Calculated properties

HISS + transition-state theory with a kT/h prefactor gives Si dangling bond (two Si and one O back bonds) near the interface of HfO2 on Si(001) with a SiO2 interlayer (0.5 Å into the Si from interface 4, the lower (001) face of Si against SiO2, total charge +1, reaction: Si-H + H in a bond of the channel → bare Si + H2) (remark: one path at one site in one model; the same calculation in HSE06 missed its lab check) a log₁₀ of the forward reaction rate (s⁻¹) including zero-point energy at 125 °C of -3.8, a log₁₀ of the forward reaction rate (s⁻¹) including zero-point energy at 400 °C of 3.3, a log10(k_rev/s⁻¹) with zero-point energy correction at 125 °C of 1.6 and a log10(k_rev/s⁻¹) with zero-point energy correction at 400 °C of 6.5.
r2SCAN on r2SCAN+rVV10 geometries predicts that a bare (010)-oriented β-Ga2O3 surface (remark: the surface is metastable, as it has a lower form) has an out-of-plane electronic dielectric constant at the center of a thin slab of 3.9.
LAK + defect scattering theory predicts that off-center H on Si's site in TiSi (Pnma) (remark: not checked against measurements; only the initial slope, as a whole at.% may add far less; may not be converged with the cell's size) has a direction-averaged residual resistivity per atomic percent in the dilute limit of 74.4 μΩ cm per at.%.
transition-state theory on rev-vdW-DF2//r2SCAN+rVV10 predicts that the reaction O-[C3H9Si]* + Hf(NMe2)4 → O-Hf(NMe2)3* + [C3H9Si]NMe2 (Hf(NMe2)4 = tetrakis(dimethylamido)hafnium) at a full inhibitor layer of (diethylamino)trimethylsilane (bound by SiMe3(NEt2) + H* → SiC3H9* + C4H11N; 2.5 per nm²), less one molecule per cell, on amorphous HfO2 with 6.7 OH per nm² (1.19 nm² cell, gas at 10 Pa) (remark: not checked against measurements; an unconfirmed saddle; one patch of a glass that a learned potential made; other bonds change too; with estimated vibrations) has a log10(net TOF / s⁻¹) at 150 °C, without competing reactions of -16.1, a log10(net TOF / s⁻¹) at 250 °C, without competing reactions of -14.5 and a log10(net TOF / s⁻¹) at 350 °C, without competing reactions of -13.4.
transition-state theory on r2SCAN+rVV10 predicts that the reaction NH3(g) → NH2* + H* (dissociative adsorption; NH2 goes to the Ga atom and H to the N atom) at two bonded surface atoms (bare Ga and bare N) on clean GaN(10-10), with one Al atom in the nearest like top site that isn't bonded to the site (1.32 nm² cell) (remark: this method missed its lab check on barriers; a higher saddle may lie on the way; the adsorbed state is at another site) has a log10(k/s⁻¹) from the adsorbed state at 700 °C of 7.6, a log10(k/s⁻¹) from the adsorbed state at 900 °C of 8.6 and a log10(k/s⁻¹) from the adsorbed state at 1100 °C of 9.3.
rev-vdW-DF2 predicts that the band of the As-H stretch of AsH2 bonded to Si (the lower in wavenumber of 2 such; one mode per cell) at the reacting site after the step AsH3(g) → AsH2* + H* (at the two atoms of one dimer (bare Si and bare Ge)) on clean Si(001)-2×1 (2.4 nm² cell) (remark: not checked against measurements; the product may have lower forms) has an absolute IR intensity A per cell (E-field perpendicular to the surface) of 0.9 km/mol.
DFT-HSE06 predicts that interstitial O in amorphous In-Ga-O with an In/Ga atomic ratio of 3/1 (mean over 6 sites with 4 In around the defect's anion, Fermi level at the conduction band minimum, against ½O2) (remark: a learned potential made the glass; not checked against measurements, and a related check on crystals missed) has a ΔEf (charge -2) of -0.27 eV.
PBEsol ΔSCF on HSE06 geometries predicts that an O atom (bonded to 1 Si at 1.64 Å and 2 Ga at 2.04 to 2.08 Å; 1.3 Å into the β-Ga2O3 from the interface) in a stack of amorphous SiO2 on β-Ga2O3(-201) (remark: atoms' shifts narrowly missed their lab check; one small model of the interface) has an O 1s CLS vs. the average BE in the β-Ga2O3 interior of 0.69 eV, an initial-state part of the O 1s shift (relative to the mean line inside the β-Ga2O3) of 0.30 eV and a final-state (screening) part of the O 1s shift (relative to the mean line inside the β-Ga2O3) of 0.39 eV.